First-principles data

MACE-MPA-0 (machine-learned potential) run on Be2HgZnSe4 (Cm) finished: lowest optical phonon at the zone centre (negative if imaginary) = 34.53 cm⁻¹